Calculated properties

GGA-PBEsol run on (101) surface of α-cristobalite SiO₂ with 4.9 Q³ silanols/nm², band of the Si-O stretch of OH bonded to Si (mixed with the motion of the slab's own bonds; the lower in wavenumber of 2 such; one mode per cell) at the reacting site after the step O-H* + SiH3(NiPr2) → O-SiH3* + HNiPr2, 1.6 nm² cell (remark: not checked against measurements; another conformer than in r2SCAN+rVV10; the product may have lower forms; rough, from few k-points) finished: total in-plane IR intensity per cell (both components added) = 59 km/mol